r²SCAN on HSE06 geometries predicts that a defect pair of lanthanum on the aluminum site and an oxygen vacancy defect (LaAl–VO) in alpha-aluminum oxide (R-3c, rhombohedral) (+1 charge state, S = 1/2, symmetry close to C1) has a total net spin on aluminum atoms of 0.49 electrons, a total net spin on lanthanum atoms of 0.22 electrons and a total net spin on oxygen atoms of 0.28 electrons.